First-principles data

crystal	symmetry	system	functional	remark	result
YbHg₂	-	(11-20)-oriented film, about 10 Å thick, with Ag for the outermost Hg	TASK	doubtful	density of states within about 0.2 eV of the Fermi level 0.371 states/eV per atom
cadmium diarsenide	I4₁22	W_Cd defect, 1 in 8	r2SCAN+rVV10	-	substitution energy 3.7 eV